Computed values

1. Hf4IrZn3 in Pmmm, neutral Ir-on-Hf antisite (next to 8 Zn), 32-atom cell, from the pure elements: r2SCAN energy of formation 0.75 eV
2. C₇Hf₃Ta₄ in C2/m, neutral vacant Ta site (Va_Ta) (site 2 of 2), 42-atom host supercell, chemical potentials taken from the elemental phases: r2SCAN energy of formation 4.30 eV
3. ordered PbS₀.₅Se₀.₅ in Cm, neutral vacant Pb site (Va_Pb) (site 2 of 6), 36-atom host supercell, chemical potentials taken from the elemental phases: r2SCAN energy of formation 2.50 eV
4. ordered In₀.₈Ga₀.₂P₀.₈As₀.₂ in I4̄m2, neutral As antisite on the In site (As_In) (next to 4 P), 30-atom host supercell, chemical potentials taken from the elemental phases: LDA (remark: doubtful: it includes the strain energy of another functional's geometry) energy of formation 1.94 eV
5. Cu₂GaMg₃Y₃ in P31m, neutral Ga antisite on the Y site (Ga_Y), 27-atom host supercell, chemical potentials taken from the elemental phases: PBEsol energy of formation 0.97 eV
6. AlGe₃Sr₂Zn₄ in P4̄m2, neutral B interstitial defect (Bᵢ), 30-atom host supercell, chemical potentials taken from the elemental phases: BEEF-vdW (remark: doubtful: it includes the strain energy of another functional's geometry) energy of formation 2.25 eV
7. IrMgNi₂O₆ in R3, neutral Ni antisite on the Ir site (Ni_Ir), 40-atom host supercell, chemical potentials taken from the elemental phases: r²SCAN+rVV10 (remark: doubtful: it includes the strain energy of another functional's geometry) energy of formation 0.19 eV
8. Au₃In in Pm3̄m, neutral In antisite on the Au site (In_Au), Au-rich limit, 32-atom supercell: r²SCAN+SOC energy of formation 0.59 eV
9. AgAuIn₂Ni in P3m1, neutral Ag antisite on the In site (Ag_In) (next to 3 Ag, 3 Au, 3 In and 2 Ni), 30-atom host supercell, chemical potentials taken from the elemental phases: PBEsol (remark: doubtful) energy of formation 0.57 eV
10. Nb₂PtTi in P4₂/mmc, neutral Nb antisite on the Ti site (Nb_Ti), 32-atom host supercell, chemical potentials taken from the elemental phases: vdW-DF3-opt1 (remark: doubtful: it includes the strain energy of another functional's geometry) energy of formation 0.34 eV
11. ordered CaAu₂In₀.₅Al₁.₅ in P4̄m2, neutral vacant Al site (Va_Al) (5-fold site), 30-atom host supercell, chemical potentials taken from the elemental phases: PET-OMat-S (machine-learned potential) energy of formation 1.23 eV
12. Ca₂S₄Sn in Ama2, neutral vacant S site (Va_S) (site 3 of 3), 28-atom host supercell, chemical potentials taken from the elemental phases: vdW-DF3-opt2 (remark: doubtful: it includes the strain energy of another functional's geometry) energy of formation 1.34 eV
13. F₆NaPdTl₂ in I4/mmm, neutral F self-interstitial (Fᵢ), 30-atom host supercell, chemical potentials taken from the elemental phases: r²SCAN+SOC (remark: doubtful: it includes the strain energy of another functional's geometry) energy of formation -1.32 eV
14. Ga7As5Sb2 in Imm2, neutral Sb-on-As antisite (site 3 of 3), 28-atom cell, from the pure elements: SevenNet-0+D3(BJ) (machine-learned potential) energy of formation 0.48 eV
15. BaCdOPo in P6₃mc, neutral vacant O site (Va_O), 32-atom host supercell, chemical potentials taken from the elemental phases: PBEsol energy of formation 3.49 eV
16. Zr5Ga2Sb in Fmmm, neutral Ga vacancy, 32-atom cell, from the pure elements: PBEsol energy of formation 2.88 eV
17. SrHf3N4 in P63/mmc, neutral N vacancy (3-fold site), 48-atom cell, from the pure elements: HSE06 (remark: doubtful: it includes the strain energy of another functional's geometry) energy of formation 3.90 eV
18. Cd₃Pb₃S₄Se₂ in Cm, neutral vacant Pb site (Va_Pb) (site 1 of 3), 36-atom host supercell, chemical potentials taken from the elemental phases: PBEsol energy of formation 2.24 eV
19. Ag₂AsSe₄Sn in P1, neutral vacant Se site (Va_Se) (next to 3 Ag, 1 As and 2 Sn), 32-atom host supercell, chemical potentials taken from the elemental phases: optB88-vdW (remark: doubtful: it includes the strain energy of another functional's geometry) energy of formation 0.84 eV
20. Pt3Au2Cu4 in C2/m, neutral Pt-on-Cu antisite (next to 3 Au, 3 Cu and 6 Pt), 36-atom cell, from the pure elements: HSE06 (remark: doubtful: it includes the strain energy of another functional's geometry) energy of formation 0.18 eV
21. ordered Hf₀.₅Zr₀.₅S₀.₂₅Se₁.₇₅ in P3m1, neutral vacant S site (Va_S), 48-atom host supercell, chemical potentials taken from the elemental phases: r²SCAN+D3(BJ) energy of formation 4.35 eV
22. CuMg₂Y₂ in C2/c, neutral vacant Mg site (Va_Mg), 30-atom host supercell, chemical potentials taken from the elemental phases: PBEsol energy of formation 1.37 eV
23. ZrAg2In in P4mm, neutral In-on-Zr antisite, 32-atom cell, from the pure elements: PET-OMat-S (machine-learned potential) energy of formation 0.19 eV
24. FrLiMgTe2 in I-4m2, neutral Mg-on-Li antisite, 25-atom cell, from the pure elements: LDA (remark: doubtful: it includes the strain energy of another functional's geometry) energy of formation 1.67 eV